Computed values

crystal  symmetry  system  method  remark  result
tetragonal Bi4GeHg2Pb  I-4  -  HSE06  -  DOS within ~0.2 eV of EF 0.135 states/eV per atom
fluorite-type In2Pt  -  ε_[110] = +2.25%, uniaxial  WC  without LO-TO splitting  top zone-centre optical mode 141 cm⁻¹
trigonal HgPbS2  P3m1  -  SevenNet-0 (machine-learned potential)  without LO-TO splitting  top zone-centre optical mode 248 cm⁻¹
monoclinic LaO8ScTa2  C2  -3% biaxial strain in (100), no Poisson relaxation  PET-MAD-S 1.6+D3(BJ) (machine-learned potential)  -  strain energy Es 27.76 meV per atom; mean biaxial stress (tension positive) -12.96 GPa